First-principles data

PET-OMAD-S (machine-learned potential) run on Al3Ru4B2 in P4/mmm, neutral missing aluminum atom (v(Al)) (next to 8 Ru), 36-atom host supercell, chemical potentials taken from the elemental phases finished: formation enthalpy = 3.44 eV
DFT-HSE06 run on Zn2Au2MgBa in P-3m1, (10-10) slab, 7.8 Å thick layer finished: computed bandgap = 0.00 eV
r2SCAN+rVV10 run on Cr2WTiN2 in P4mm, (1 1 0) slab, 6.2 Å thick layer finished: workfunction = 4.05 eV
PET-OMat-S (machine-learned potential) run on ZnHg3SSeTe2 in Fmm2 finished: cell volume per atom = 30.8 Å3/atom
DFT-HSE06 run on IrNaK2H6 in Fm-3m, (1 1 0) slab, 5.7 Å thick layer finished: ionisation energy = 4.74 eV
DFT-HSE06 run on SnTe2 in P-3m1 (remark: doubtful) finished: mean density of states in a window of roughly ±0.4 eV centred on E_F = 0.511 states/eV per atom
DFT-PBEsol run on CoNbHfSi2 in C2/m finished: mean density of states in a window of roughly ±0.4 eV centred on E_F = 0.589 states/eV per atom
r2SCAN+rVV10 run on BaAlGeF in P4/nmm, neutral Ba interstitial, 32-atom cell, from the pure elements (remark: doubtful) finished: formation enthalpy = 3.31 eV